PBEsol run on In2GaAsSb2 (Pmn21), P substituting for As, 1 in 4 finished: lattice constant a = 4.394 Å, lattice constant b = 13.21 Å, lattice constant c = 6.218 Å, mean distance from the doped site to its 4 nearest neighbours = 2.542 Å, change in volume per atom = -0.871 %
r2SCAN run on ZrTe2 (zirconium ditelluride) (#164), atomically thin sheet, 1 monolayer finished: density of states within about 0.2 eV of the Fermi level = 0.285 states/eV per atom